Calculated properties

Formula; Case; Method; Force pulling the TiO back (at 8.82 fs) [eV/Å]; Force pulling the TiO back (at 18.4 fs) [eV/Å]; Force pulling the TiO back (at 29.06 fs) [eV/Å]; Force pulling the TiO back (at 42.02 fs) [eV/Å]; Force pulling the TiO back (at 60.04 fs) [eV/Å]; Force pulling the TiO back (at 82.49 fs) [eV/Å]
clean TiN(100) after replacing N with 2 O at 1.4 nm⁻²; recoil ejection of TiO from the surface, one trajectory at a recoil energy of 12.45 eV, collective outward-normal kick to TiO including bridging ligands, 4 Ti-N and 4 O-Ti surface bonds, Ti 2.24 Å below the highest atom, 0.71 nm² cell, 0 K; r²SCAN molecular dynamics; 3.72; 5.45; 5.71; 3.02; 2.17; 1.46